First-principles data

| Compound | System | Method | Remark | Minimum Al–N bond length [angstrom] | Largest bond length d(Al–N) [angstrom] | Aluminum–chlorine bond distance to the surface [angstrom] | Height relative to the topmost heavy atom of the surface before adsorption [angstrom] |
|---|---|---|---|---|---|---|---|
| Si(100)-(2×1), with one Cl on each dimer atom | Al atom (in C6H18AlN3; bonded to 3 N, and to Cl of the surface) of reacted Al(NMe2)3 (turned into C6H18AlClN3 (with Cl from the slab, on Si)), coverage 0.85 per nm² | r2SCAN+rVV10 | other products may be lower | 1.79 | 2.07 | 2.16 | 1.7 |